Computed values

formula & theory & binding energy [meV/Å²] & spacing [Å] & interface dipole [eV] \\
\hline
CaI2 on GeH & r²SCAN+rVV10 & 6.19 & 2.92 & -0.0444 \\